AgAlSeSO8 in C2/m, 100% unlike-species pairs, C2/m ordering by M06-SX (remark: doubtful: it includes the strain energy of another functional's geometry) → energy relative to the ordered Cm structure -4.189 meV per atom
ZrTa3Pt2Ge4 in P1, P1 order with 44% unlike pairs by PET-OMAD-S (machine-learned potential) → energy relative to the ordered Cm structure -0.448 meV per atom
HfZr3Si8 in Cm, ordered, space group Imm2 by r2SCAN+D3(BJ)-ATM (remark: doubtful: it includes the strain energy of another functional's geometry) → energy relative to the ordered Cm structure -0.063 meV per atom
Mg2Y2Rh4SnSi3 in P-1, 42% unlike-species pairs, P-1 ordering by rev-vdW-DF2 (remark: doubtful: it includes the strain energy of another functional's geometry) → energy relative to the ordered Cm structure -7.662 meV per atom
Y4N2STeSe in P-1, 60% unlike-species pairs, P-1 ordering by vdW-DF3-opt2 (remark: doubtful: it includes the strain energy of another functional's geometry) → energy relative to the ordered Cm structure 5.769 meV per atom
Sn2S3Se in Pm by MACE-MPA-0+D3(BJ) (machine-learned potential) → energy relative to the ordered Cm structure 1.952 meV per atom
Sc2AlNbO7 in C2/m, 100% unlike-species pairs, C2/m ordering by HSE (remark: doubtful: it includes the strain energy of another functional's geometry) → energy relative to the ordered Cm structure 8.304 meV per atom
MgCu2In2S5 in Cm by r²SCAN → energy relative to the ordered Cm structure 56.64 meV per atom